DFT-r2SCAN gives the fcc Ir Σ9 (552)/(-1-12) [1-10] asymmetric tilt GB (remark: not checked against measurements; the cut leaves faces that lie above the crystal's plain ones) a W_sep of 4.79 J/m2.

RPBE//rev-vdW-DF2 predicts that the loss of one Cl atom from adsorbed Al(CH3)2Cl to the W(110) surface, leaving Al(CH3)2* and Cl* (remark: this method puts whole depositions too far uphill) has a reaction energy for separately adsorbed reactants and products of -0.31 eV.

r2SCAN+rVV10 predicts that the etch step (*Ge)2(*SiH)GeH + H2O2(g) → (*Ge)2GeH(OH) + *SiH(OH) (H2O2 breaking the Ge-Si dimer bond) on Si0.5Ge0.5(100)-(2×1), with one H on each dimer atom (1.22 nm² cell) (remark: one random arrangement of the alloy) has a change in zero-point energy from the separated reactants to the product of 0.06 eV.

LAK + Boltzmann transport gives Pmmn Cu3Al(100) with one adsorbed Cl atom per cell (92 Å² surface cell, with the a axis shorter than b) (remark: the same calculation in r2SCAN missed its lab check on pure metals) a fraction of drift momentum lost in surface scattering, 1 - p (0 if specular) of 0.316, a resistivity size-effect coefficient per surface, Δρ × t, thick-film limit, average over current directions of 5.57 μΩ cm nm, a thickness-normalized surface resistivity contribution, Δρ·t per surface, thick film, [001] current direction of 4.75 μΩ cm nm, a thickness-normalized surface resistivity contribution, Δρ·t per surface, thick film, [010] current direction of 6.40 μΩ cm nm, a cross section for diffuse scattering per defect of 19.5 Å² and an increase in ρt over the clean surface, normalized to 1 defect per nm² of 3.44 μΩ cm nm.

LAK on r2SCAN geometries predicts that a Zn atom (bonded to 4 O at 1.89 to 2.12 Å) in a-InGaZnO4 (cooling rate 3 K/ps) (quenched sample no. 4, free of defects) (remark: such values missed their lab check; a learned potential made the glass; the sign means little, as η is near 1) has a ⁶⁷Zn NQCC (C_Q) of 32.0 MHz.

harmonic transition-state theory on r2SCAN+rVV10//rev-vdW-DF2 predicts that IrCl(CO)* ⟶ Ir(CO)* + Cl* at the Si-terminated (011) facet of IrSi (lattice constants b < a < c) (remark: the same calculation in rev-vdW-DF2 missed its lab check on barriers) has a log10 of the forward rate constant in s⁻¹ at 200 °C of 7.1, a log10 of the forward rate constant in s⁻¹ at 300 °C of 8.0, a log10 of the forward rate constant in s⁻¹ at 400 °C of 8.7 and a log₁₀(k_−1/s⁻¹), reverse step, per site with θ = 1 for each reacting adsorbate, T = 300 °C of 4.8.

DFT-HSE06 predicts that Mg on B's site in cubic BAs in F-43m (charge -1) has a Mg self-force constant (same in all directions) of 14.3 eV/Å².

r2SCAN+rVV10 gives a free-standing (001) film of 6 cation layers cut from monoclinic (P21/c) Hf0.5Zr0.5O2 (Hf and Zr in alternate planes, with 2 HCl taken up on each face per 27 Å² cell) (remark: not checked against measurements; sensitive to the arrangement of H) an absolute vacuum-level difference between the two surfaces of 0.16 eV and a ΔIP vs. bare film (bulk VBM reference, mean of both surfaces) of 1.29 eV.

DFT-r2SCAN predicts that the metal atom (of those within 4 Å) whose 1s level changes most at an O vacancy (charge +2) in amorphous oxide with a metal composition of In:Ga:Zn = 1:2:1 (remark: such values missed their lab check; a learned potential made the glass; some sites include a lasting rearrangement of the glass) has an average magnitude of C_Q(⁶⁷Zn) over 5 such Zn sites of 39.7 MHz, a smallest absolute ⁶⁷Zn quadrupole coupling constant C_Q among 5 sites occupied by Zn of 27.5 MHz, an upper end of the range of ⁶⁷Zn C_Q magnitudes across 5 sites occupied by zinc of 56.0 MHz, a variability (1 SD) in the magnitude of the ⁶⁷Zn QCC (C_Q) across 5 Zn-occupied sites of 11.4 MHz, an arithmetic mean of the unsigned ⁷¹Ga quadrupole couplings C_Q (eQV_zz/h) at 7 such gallium sites of 28.7 MHz and a lower end of the range of unsigned ⁷¹Ga quadrupole couplings C_Q at 7 such gallium sites of 9.5 MHz.

RPBE on r2SCAN+rVV10 geometries gives single Cr adatom on a free-standing pristine 1T-PtSe2 monolayer (remark: not checked against measurements; may not be converged; assumes that the spin changes freely) a penetration barrier through the sheet from the most stable site of 1.38 eV.

PBE0-D3(BJ)//ωB97X-D3(BJ) predicts that the gas-phase ion-pair formation e⁻ + AlCl(OiPr) → Al(OiPr)⁺ + Cl⁻ + e⁻ (remark: not checked against measurements) has a thermodynamic threshold energy at 0 K of 8.04 eV.

DFT-HSE06 predicts that a C dangling bond (backed by three C, a C on a Si site of the top layer) with added H near the interface of SiO2 on the polar faces of 4H-SiC (model 4) (1.1 Å from the SiO2/4H-SiC(0001) Si-face interface (interface 1), on the 4H-SiC side) (remark: one site in one model; a lower structure may be missing; this method missed its lab check) has a hydrogen binding energy (positive when bound, relative to the free atom) for a charge-conserving reaction at q = 0 of 4.08 eV, an E_b(H) (free-atom reference, E_F = E_V of 4H-SiC, positive if bound) of 2.60 eV, an E_bind(H) (isolated-atom reference, exothermic positive, E_F at midgap of 4H-SiC) of 4.08 eV and a hydrogen binding energy referenced to the isolated atom in the n-type limit (Fermi energy at the CBM of 4H-SiC, positive if favorable) of 4.08 eV.

rev-vdW-DF2 gives solid C3H9B3Cl3N3 (SMILES CN1B(Cl)N(C)B(Cl)N(C)B1Cl) (molecular crystal, space group P-1, 4 formula units per primitive cell) (remark: this method missed its lab check on differences between like compounds; melting and decomposition are ignored; this functional's sublimation energies depend on the pseudopotentials) a common logarithm of the equilibrium vapor pressure in Pa at 25 °C of -1.4, a common logarithm of the equilibrium vapor pressure in Pa at 50 °C of -0.1, a common logarithm of the equilibrium vapor pressure in Pa at 100 °C of 2.0, a common logarithm of the equilibrium vapor pressure in Pa at 150 °C of 3.6 and an equilibrium sublimation temperature at p = 1 Torr of 377 K.

ωB97M-V//ωB97X-D3(BJ) gives the gas-phase dissociation RuO2I2⁺ (rearranged) → RuOI2⁺ + O (remark: not checked against measurements) a ΔE_diss(0 K) of 3.57 eV.

HSE06-D3(BJ)//r2SCAN+rVV10 predicts that the reaction Si2H6(g) → SiH3* + SiH3* (dissociative adsorption) at the two atoms of the upper terrace's last dimer (bare Si and bare Si) on stepped silicon (001)-(2×1) surface, rebonded SB edge structure, all other surface sites capped by H (cell cross-section 4.73 nm² parallel to the surface) (remark: r2SCAN+rVV10 missed its lab check on barriers) has a barrier height referenced to the adsorbed state of 0.54 eV, an energy of the transition state above the separated reactants of 0.03 eV, an energy barrier of the reverse step of 2.74 eV and an energetic span δE, max(E_j − E_i) with state j after state i of 0.54 eV.

r2SCAN+rVV10 gives a loss peak (mostly the O-H stretch of weakly hydrogen-bonded OH bonded to Si; the lower in wavenumber of 2 such) in the infrared difference spectrum (after less before, reacting groups only, field normal to the surface, 20 cm-1 line width) of the step O-H* + O-MoCl4* → (O)2MoCl3* + HCl (earlier: MoCl5 binds at O-H and loses Cl as HCl) on amorphous SiO2 with 4.1 OH per nm² (1.5 nm² cell) (remark: such values missed their lab check in r2SCAN+rVV10; one small patch, and a learned potential made the glass; the product may have lower forms) a harmonic frequency of 3585 cm⁻¹.